We ran optB86b-vdW on GaAl2BAs4 [R3m, rhombohedral] (remark: doubtful: the gap is so narrow that the bands may be inverted) and found that its reciprocal of the direction-averaged inverse hole effective mass is 0.145 mₑ.
We ran r²SCAN on double perovskite Ca3WO6 (+2.25% shear strain between [100] and [010]) and found that its avg. NN distance rNN is 2.037 angstrom, its d_min(Ca–first shell) is 2.243 angstrom and its distance from calcium to the furthest atom in its first coordination sphere is 2.769 angstrom.
When NaAg3HfSe4 [P-43m, cubic] is calculated with GGA-PBEsol (remark: doubtful: two programs disagree under PBEsol), the Hill-averaged Poisson ratio is 0.369, the shear sound speed (polycrystalline) is 1.331 km s⁻¹ and the elastic-constant Debye temperature TD is 149.3 K.
When In2B3As3Sb2 [Imm2, orthorhombic] (at 16 GPa) is calculated with DFT-LDA, the density of states within about 0.2 eV of the Fermi energy is 0.344 states/eV per atom.